- triclinic MgZn3Bi2Sb2N8 [P1]: PBEsol energy relative to the composition-weighted average of Mg2BiSbN4 and Zn2BiSbN4 in their Pmn21 forms 1.489 meV/atom